Simulation summary

## the gas-phase ion-pair formation e⁻ + VMe → V⁺ + CH3⁻ + e⁻
ωB97M-V//ωB97X-D3(BJ) results
remark: not checked against measurements
0 K thermochemical threshold energy: 8.79 eV

## gaseous AgCl(C2H4), name: chloro(ethylene)silver
ωB97X-D3(BJ) results
zero-point vibrational energy: 1.493 eV
lowest harmonic vibrational wavenumber: 71 1/cm
highest harmonic vibrational frequency: 3267 1/cm

## Cd-doped m-ZrO₂ (P21/c), 6.25 cat% Cd, with 3.12% compensating O vacancies, stress-free, one quasi-random Zr30Cd2O62 cell
PBEsol results
remark: not checked against measurements
ΔE vs. Pca2_1: -42.7 meV per formula unit

## amorphous InGaZnO_x (In/Ga/Zn molar ratio 2/1/1), O atom (bonded to 4 In at 2.10 to 2.38 Å), defect-free, quenched sample 1
HSE06 on r²SCAN geometries results
remark: such values missed their lab check; a learned potential made the glass; the sign means little, as η is near 1
¹⁷O NMR quadrupolar coupling parameter C_Q: -1.64 MHz

## amorphous InGaZnO₄ (6.9 OH/nm²), etch step HCl(g) → Cl (held as an anion, near the surface but with no covalent bond to it) + H (on 1 O) (HCl splitting its H-Cl bond, starting over Ga and O), 1.16 nm² cell
RPBE//r²SCAN+rVV10 results
remark: not checked against measurements; one patch of a glass that a learned potential made; the surface is metastable, as it has a lower form
reaction energy relative to the separated reactants: -0.37 eV

## hydroxylated m-HfO₂(1̄11) with 2.3 terminal and 2.3 bridging OH groups per nm², reaction O-H* + HfCl4 → O-HfCl3* + HCl (first ligand exchange), 1.31 nm² cell
r²SCAN+rVV10 results
remark: this method missed its lab check on barriers; a lower path may exist
saddle-point energy relative to the separated reactants: -1.92 eV
ΔE‡_rev (referenced to an intermediate): 1.21 eV

## polar orthorhombic (Pca21) Hf0.5Zr0.5O2 with Ti on 6.25% of the cation sites, clamped to the polar phase's (001) plane at +2% biaxial strain, in its own lowest orientation, one quasi-random Hf15Zr15Ti2O64 cell
LDA results
remark: not checked against measurements
pseudocubic short-axis length: 4.916 Å
pseudocubic lattice parameter b_pc, with a_pc ≤ b_pc ≤ c_pc: 5.076 Å
maximum pseudocubic lattice parameter: 5.289 Å

## wurtzite GaN in P63mc, vacancy of Ga next to interstitial F, charge -1, spin 1/2, about C1 symmetry, nucleus: Ga with 4 N at 1.92 to 1.96 Å, 1.92 Å from the atom with the most spin
DD-PBE0 on HSE06 geometries results
remark: the isotropic part lacks core polarization
isotropic hf interaction constant a of ⁶⁹Ga: -99.0 MHz
b(⁶⁹Ga) (axial hf term, A∥ = a + 2b): 1.18 MHz

## B2 HfRh, r2SCAN structure
r²SCAN + Boltzmann transport with a constant mean free path results
remark: this method missed its lab check; the lattice has imaginary phonons at 295 K in one or more functionals
Hall carrier concentration n_H at 295 K (from the magnitude of the mean R_H): 7.63 ×10²² cm⁻³
μ_H(295 K) per nm of mean free path: 1.32 cm2/V·s

## gas-phase reaction BCl2(NEt2) → BCl(NEt2) + Cl
a collision-limit estimate on PBE0-D3(BJ) results
remark: not checked against measurements
log10 k_∞ (s⁻¹), upper bound, 200 °C: -36.9
log10 k_∞ (s⁻¹), upper bound, 300 °C: -27.4
log10 k_∞ (s⁻¹), upper bound, 400 °C: -20.7

## bare Mo(110), MoOCl4 adsorbed on a full inhibitor layer of bis(dimethylamino)dimethylsilane (bound by SiMe2(NMe2)2 → SiC6H17N2* + ½ H2; 2.0 per nm²), 1.54 nm² cell
transition-state theory on r²SCAN+rVV10 results
remark: not checked against measurements; the adsorbed precursor is ionized, so this holds only at about one per cell; with estimated vibrations
Arrhenius activation energy E_a,des for desorption of the intact molecule, T = 400 °C: 2.86 eV
log10(ν_des / s⁻¹) for desorption of the intact molecule at 400 °C: 16.6
base-10 logarithm of the rate constant for desorption of the intact molecule in s⁻¹ at 250 °C: -11.0
base-10 logarithm of the rate constant for desorption of the intact molecule in s⁻¹ at 400 °C: -4.9
base-10 logarithm of the rate constant for desorption of the intact molecule in s⁻¹ at 550 °C: -1.0

## CF₃ on unpassivated, bare Rh(111), coverage 1.01 per nm², intact
r²SCAN+rVV10 results
remark: this method missed its lab check
ΔE_ads (negative means binding): -2.42 eV

## reaction Al(C2H5)2(Cp)* → Al(C2H5)(Cp)* + C2H5* on Al-terminated θ-CuAl2(001)
harmonic transition-state theory on RPBE//rev-vdW-DF2 results
remark: the reactant is unbound in this method, so this means little
log10 k_f(200 °C) in s⁻¹: 11.6
log10 k_f(300 °C) in s⁻¹: 11.8
log10 k_f(400 °C) in s⁻¹: 12.0

## a Ge dangling bond (backed by three Ge) near the interface of GeO2 on Ge(001), 1.5 Å into the Ge from interface 2, total charge 0, reaction: Ge• + H2 → Ge-H + H
r²SCAN results
remark: one path at one site in one model; the released atom ends up bonded, not free; the reactants have a lower arrangement; only H's modes are counted; not checked against measurements
ΔE_ZPE‡ (forward, H): -0.113 eV
ΔE_ZPE‡ (forward, D): -0.080 eV
zero-point contribution to the barrier of the back reaction with hydrogen: -0.106 eV
zero-point energy correction to the reverse barrier for deuterium: -0.075 eV
ΔZPE of reaction for H: -0.006 eV
zero-point vibrational energy (ZPVE) correction to the energy of reaction, deuterium case: -0.005 eV

## a-SiCN:H with 39 at.% H (modeled as Si₃₆N₂₂C₂₈H₅₄), reaction Si-CH3 + H2S → Si-SH + CH4 of one molecule with one Si-CH3 bond, lowest found in a search over such bonds
PBE0-D3(BJ) on r²SCAN+rVV10 geometries results
remark: the same calculation in r2SCAN+rVV10 missed its lab check on reaction energies; the glass is a bond-switching model
overall reaction energy from the separated molecule and glass to the reacted glass and gaseous by-product (negative if exothermic): -1.07 eV

## gas-phase protolysis Rh(CH2CHCHCH2)Cp + N2H4 → Rh(CH2CHCHCH2)(NH2NH) + CpH
transition-state theory with Eckart tunneling on r²SCAN-D4//ωB97X-D3(BJ) results
remark: the same calculation in ωB97M-V missed its lab check on rates
log10 k at 100 °C (high-pressure limit, k in cm³ molecule⁻¹ s⁻¹): -30.7
log10 k at 200 °C (high-pressure limit, k in cm³ molecule⁻¹ s⁻¹): -27.4
log10 k at 300 °C (high-pressure limit, k in cm³ molecule⁻¹ s⁻¹): -25.2
log10 k at 400 °C (high-pressure limit, k in cm³ molecule⁻¹ s⁻¹): -23.6